Computed values

formula; space group; functional; calculated electronic band gap [eV]
GdRuGe2; #11; PBEsol; 0.00